Computed values

PbLa3O6 (21-1) [C2/c, no. 15] by r2SCAN meta-GGA -> ionization potential 4.82 eV
CaHo2ZrN4 (100) [I-4m2, no. 119] by r2SCAN meta-GGA (remark: 4f levels left out) -> ionization potential 3.45 eV
LuInO3 (11-20) [P63cm, no. 185] by r2SCAN+rVV10 -> ionization potential 5.98 eV
PbNiF6 (01-12) [R-3, no. 148] by r2SCAN+U -> ionization potential 9.51 eV